formula & space group & case & method & result \\
\hline
orthorhombic KAlSeTe & No. 24 & +2.4% [010] uniaxial strain & r²SCAN & E_strained − E_unstrained 2.271 meV/atom; σ (uniaxial, tension positive) 0.932 GPa \\
tetragonal Rb3TlCl4 & No. 139 & (100) biaxial strain, ε = +1.5% & GGA-PBEsol & E_strained − E_unstrained 2.059 meV/atom; mean in-plane normal stress in the tension-positive convention 0.617 GPa \\
trigonal Al3N2P & No. 156 & strained +3% in shear between [0001] and [11-20] & SevenNet-0 (machine-learned potential) & E_strained − E_unstrained 1.764 meV/atom; shear stress 1.429 GPa \\
monoclinic Ga2Al2As3Sb & No. 5 & (001) biaxial strain, ε = -2% & GFN1-xTB (tight binding) & E_strained − E_unstrained 5.268 meV/atom; mean in-plane normal stress in the tension-positive convention -1.827 GPa \\
Zr2CuAs4 & P-4m2 & +1.5% biaxial strain in the (001) plane, other dimensions held & MACE-MPA-0 (machine-learned potential) & E_strained − E_unstrained 7.248 meV/atom; mean in-plane normal stress in the tension-positive convention 3.994 GPa \\
layered perovskite Rb2MgF4 & - & +2% [100] uniaxial strain & r2SCAN+D3(BJ) & E_strained − E_unstrained 1.310 meV/atom; σ (uniaxial, tension positive) 1.522 GPa \\
hcp Mg & P63/mmc & -3.6% uniaxial strain along [11-20] & CHGNet 0.3.0 (machine-learned potential) & E_strained − E_unstrained 2.633 meV/atom; σ (uniaxial, tension positive) -1.040 GPa \\
trigonal MgGeN2 (magnesium germanium nitride) & No. 156 & -3% [0001] uniaxial strain & AM05 & E_strained − E_unstrained 8.701 meV/atom; σ (uniaxial, tension positive) -7.465 GPa \\
InAl2B2As5 & R3m & +3.38% shear strain between [11-20] and [0001] & PET-OMat-S (machine-learned potential) & E_strained − E_unstrained 2.475 meV/atom; shear stress 1.161 GPa \\
zinc-blende gallium(III) antimonide & - & +2.4% (111) biaxial strain, out-of-plane dimension fixed & LAK & E_strained − E_unstrained 12.75 meV/atom; mean in-plane normal stress in the tension-positive convention 2.556 GPa \\
MgCdSnS3 & P3m1 & +1% biaxial strain in the (11-20) plane, other dimensions held & PET-OMat-S (machine-learned potential) & E_strained − E_unstrained 1.864 meV/atom; mean in-plane normal stress in the tension-positive convention 1.405 GPa \\
Ba2BiTaO6 & C2/m & +1% biaxial strain in the (100) plane & PET-OMat-S (machine-learned potential) & E_strained − E_unstrained 2.560 meV/atom; mean in-plane normal stress in the tension-positive convention 2.482 GPa \\